CsKCl2 (R-3m), -0.5% biaxial strain in the (0001) plane by PBEsol => atomic volume 35.3 Å^3/atom